InGaZnO4 in the amorphous phase, O atom (neighbours Ga at 1.85 Å (which has 5 O), In at 2.18 Å (6 O), In at 2.27 Å (6 O), In at 2.45 Å (4 O); 2.81 Å from the defect) at interstitial H (charge -1; as H on metal; nearest metals In at 1.8 Å, Zn at 2.0 Å, Ga at 2.9 Å, Ga at 3.0 Å and Ga at 3.2 Å) by DFT (r2SCAN) (remark: such values missed their lab check; a learned potential made the glass; usually not the lowest form at this charge; includes a lasting rearrangement of the glass) -> NQCC C_Q for ¹⁷O -2.93 MHz, quadrupolar asymmetry parameter ηQ 0.44